Computed values

| formula | symmetry | theory | remark | result |
|---|---|---|---|---|
| IrO2(101)/Sr2ZnN2(110) interface | - | r2SCAN+rVV10 | - | shortest interatomic distance across the interface 2.13 Å; interface dipole (ID) 2.33 eV |
| Ru(0001)/Ba3P2O8(0001) interface | - | r2SCAN+rVV10 | this method failed a lab check: work of separation | ideal work of separation (W_sep) 0.601 J/m2 |
| ZrSi2(001)/CuAl(11-2) interface, coincidence cell 4 | - | r2SCAN+rVV10 | - | ideal work of separation (W_sep) 2.29 J/m2; shortest interatomic distance across the interface 2.26 Å; work function difference (ZrSi2 minus CuAl) 0.111 eV |
| Pnnm FeP2(010) on F-43m BeTe(110), fit 2 | - | r2SCAN+rVV10 with HSE06 band edges | - | Ev(FeP2) - Ev(BeTe) -0.303 eV; Ec(FeP2) - Ec(BeTe) -1.07 eV |
| NaCl(100)/LiF(100) interface | - | r2SCAN+rVV10 | - | ideal work of separation (W_sep) 0.221 J/m2; shortest interatomic distance across the interface 2.67 Å; interface dipole (ID) 0.751 eV |
| Sc4PdPt2 | R-3m, No. 166 | r2SCAN | - | calculated density 8.21 g cm⁻³; energy relative to competing phases 12 meV/atom; cohesive energy 5.60 eV per atom; D(EF) 0.51 per eV per atom |
| R-3 CaSnO3(01-12) on Fm-3m ZrO2(111) | - | r2SCAN+rVV10 | - | ideal work of separation (W_sep) 1.48 J/m2; shortest interatomic distance across the interface 2.02 Å; interface dipole (ID) -1.37 eV |
| Al(111) bonded to CaF2(111) | - | r2SCAN+rVV10 | - | separation between the metal and substrate slabs 2.32 Å |